First-principles data

At the transition-state theory on r²SCAN+rVV10 level, bis(acetylacetonato)dioxomolybdenum adsorbed on a full inhibitor layer of butanethiol (bound by BuSH → C4H9S* + ½ H2; 6.1 per nm²), less one molecule per cell, on bare W(110) (1.48 nm² cell) (remark: not checked against measurements; the reference layer relaxed to a lower form; with estimated vibrations) shows a Arrhenius activation energy of molecular desorption (250 °C) of 0.81 eV, a log10 of the prefactor of molecular desorption in s⁻¹ (250 °C) of 18.6, a log10 of the rate constant of molecular desorption in s⁻¹ (150 °C) of 8.9, a log10 of the rate constant of molecular desorption in s⁻¹ (250 °C) of 10.7 and a log10 of the rate constant of molecular desorption in s⁻¹ (350 °C) of 12.0.
At the transition-state theory on optB88-vdW//r²SCAN+rVV10 level, the reaction O-H* + InMe3 → O-InMe2* + CH4 (InMe3 = trimethylindium) at a full inhibitor layer of (dimethylamino)trimethylsilane (bound by SiMe3(NMe2) + H* → SiC3H9* + C2H7N; 2.5 per nm²), less one molecule per cell, on amorphous HfO2 with 6.7×10¹⁴ OH/cm² (1.19 nm² cell, gas at 10 Pa) (remark: not checked against measurements; one patch of a glass that a learned potential made; with estimated vibrations) shows a log10 of the net rate per site in s⁻¹, ignoring competing reactions (150 °C) of 2.0, a log10 of the net rate per site in s⁻¹, ignoring competing reactions (250 °C) of 1.1 and a log10 of the net rate per site in s⁻¹, ignoring competing reactions (350 °C) of 0.5.
According to r²SCAN+rVV10, the reaction O-H* + HfCl4 → O-HfCl3* + HCl at a full inhibitor layer of (tert-butyl)(dimethylamino)dimethylsilane (bound by SiMe2(tBu)(NMe2) + H* → SiC6H15* + C2H7N; 2.1 per nm²), less one molecule per cell, on amorphous SiO2 with 4.1×10¹⁴ OH/cm² (1.45 nm² cell) (remark: one patch of a glass that a learned potential made; the slab has a lower form) has a reacting H-Cl distance at the transition state of 1.37 Å, a reacting Hf-O distance at the transition state of 2.06 Å, a reacting O-H distance at the transition state of 1.50 Å and a reacting Hf-Cl distance at the transition state of 2.81 Å.
According to optB88-vdW//r²SCAN+rVV10, the reaction MoO2Br* + H2 → MoHO2* + HBr on TiN(111) with 1 ML of O in the next N positions and H on 1/3 of the O, holding the O-MoO2Br* left by O-H* + MoO2Br2 → O-MoO2Br* + HBr (0.93 nm² cell) (remark: not checked against measurements; a lower path may exist; a structure isn't fully relaxed) has a transition-state energy (relative to the separated reactants) of 1.68 eV.
According to transition-state theory on rev-vdW-DF2//r²SCAN+rVV10, the reaction RuO4 → RuO3* + O* at a full inhibitor layer of isopropanol (bound by iPrOH → C3H7O* + ½ H2; 3.4 per nm²), less one molecule per cell, on bare Cu(111) surface (1.48 nm² cell, gas at 10 Pa) (remark: not checked against measurements; its electronic state is in doubt; with estimated vibrations) has a Arrhenius activation energy of the reaction from the adsorbed state (250 °C) of 0.68 eV, a log10 of the rate constant of the reaction from the adsorbed state in s⁻¹ (250 °C) of 6.7, a log10 of the reverse rate constant in s⁻¹ (250 °C) of 9.4 and a log10 of the forward rate per site in s⁻¹, ignoring the reverse reaction (250 °C) of 4.3.
At the optB88-vdW//r²SCAN+rVV10 level, the reaction Hf(NMe2)4 → C8H23HfN4* + H* (by C-H scission; Hf(NMe2)4 = tetrakis(dimethylamido)hafnium) at a full inhibitor layer of aniline (bound by aniline → C6H6N* + ½ H2; 3.3 per nm²), less one molecule per cell, on bare Ru(10-10) surface (0.92 nm² cell) (remark: not checked against measurements; crowded by its periodic images; its electronic state is in doubt; r2SCAN+rVV10's magnetism here may be an artefact) shows an activation barrier (from the adsorbed state) of 0.89 eV.
According to rev-vdW-DF2//r²SCAN+rVV10, the reaction MoO2Cl2 → MoO2Cl* + Cl* at a full inhibitor layer of 3-hexyne (bound by hexyne + H* → C6H11*; 2.8 per nm²), less one molecule per cell, on OH-covered wurtzite CoO(0001) (5.7 bridging OH/nm²) as a model for the native oxide on Co (1.40 nm² cell) (remark: not checked against measurements; a lower path may exist; a surface atom is drawn up, over an unknown barrier; the reference layer relaxed to a lower form; the top may be a constrained point on the way into the layer; this method nearly closes the oxide's gap) has a transition-state energy (relative to the separated reactants) of -0.14 eV and a shift of the transition-state energy by the inhibitor (inhibited less uninhibited surface, each at its best site) of 1.93 eV.
According to transition-state theory on optB88-vdW//r²SCAN+rVV10, tris(tert-butoxy)(hydroxy)silane adsorbed on a full inhibitor layer of aniline (bound by aniline → C6H6N* + ½ H2; 2.6 per nm²) on bare Mo(110) surface (1.54 nm² cell, gas at 10 Pa) (remark: not checked against measurements; with estimated vibrations) has a log10 of the equilibrium fractional coverage by the intact molecule, ignoring reactions (250 °C) of -5.3.